| Crystal | Symmetry | System | Method | Remark | Result | observed |
|---|---|---|---|---|---|---|
| Hf1 Se4 Zr1 | R-3m, no. 166 | ε_biax = +1% in the (0001) plane | PBE | - | electronic DOS g(E_F) 0.284 states/eV per atom | - |
| Al2 La1 Lu1 O6 | P4/mmm, no. 123 | at 6 gigapascals | LDA | - | calculated band gap E_g 3.16 eV | - |
| C1 Si1 Sn1 Ta1 | Pmm2, no. 25 | at 7.5 gigapascals | r2SCAN | - | unit cell dimension a 2.929 Å; lattice constant b 3.013 Å; cell length c 7.251 Å; ρ_calc 8.815 g cm⁻³; average nearest-neighbor distance ⟨d_NN⟩ 2.109 Å; shortest Ta–neighbor distance in the first coordination shell 2.656 Å | - |
| Hf3 N5 Zr2 | R-3m, no. 166 | - | r2SCAN | - | cell volume per atom 11.7 Å³ per atom | - |
| Cd2 Ti1 | P63/mmc, no. 194 | - | SevenNet-l3i5 (machine-learned potential) | without LO-TO splitting | highest phonon wavenumber at q = 0 (without LO–TO splitting) 234 cm-1 | - |
| CoSb6Te2 | P-62m | at 1 GPa | LDA | - | calculated band gap E_g 0.00 eV | - |
| delta-MoN | P63mc, no. 186 | - | r2SCAN | - | unit cell dimension a 5.749 Å; cell length c 5.640 Å; ρ_calc 9.050 g cm⁻³; average nearest-neighbor distance ⟨d_NN⟩ 2.143 Å; shortest distance between molybdenum and a neighbouring atom 2.129 Å | a = 5.725, c = 5.608 Å (hexagonal, superstructure cell with doubled axes); MoN (hexagonal): density = 9.2 g/cm³ (298 K) |
| CuAu-ordered InGaSb2 | - | +1% [110] uniaxial strain | PBEsol | without LO-TO splitting | highest phonon wavenumber at q = 0 (without LO–TO splitting) 200 cm-1 | - |